Simulation summary

1. rutile germania, V_Ge, charge -3, spin 1/2, about C1 symmetry, nucleus: Ge with 6 O at 1.74 to 1.97 Å, 1.91 Å from the atom with the most spin: DD-PBE0 on HSE06 geometries (remark: the isotropic part lacks core polarization) isotropic ⁷³Ge hyperfine coupling a 10.2 MHz, axial ⁷³Ge hyperfine coupling b (A∥ = a + 2b) 0.34 MHz
2. zinc blende Si₀.₅Ge₀.₅, V_Si-B_Ge pair, an ordered alloy, charge -1, spin 1, about C3v symmetry, nucleus: Ge with 4 Si at 2.40 to 2.42 Å, 4.09 Å from the atom with the most spin, mean of 6 alike: DD-PBE0 on HSE06 geometries (remark: the ground state is unsure; the isotropic part lacks core polarization) isotropic ⁷³Ge hyperfine coupling a -4.63 MHz, axial ⁷³Ge hyperfine coupling b (A∥ = a + 2b) -0.91 MHz
3. diamond-cubic germanium (Fd3̄m), V_Ge, at the measured lattice, charge -2, spin 1, about C3v symmetry, nucleus: Ge with 3 Ge at 2.49 to 2.51 Å, with the most spin, mean of 3 alike: PBEsol on HSE06 geometries (remark: the ground state is unsure; probably depends on the cell's size; sensitive to the k-mesh; the isotropic part lacks core polarization) isotropic ⁷³Ge hyperfine coupling a -65.2 MHz, axial ⁷³Ge hyperfine coupling b (A∥ = a + 2b) -2.96 MHz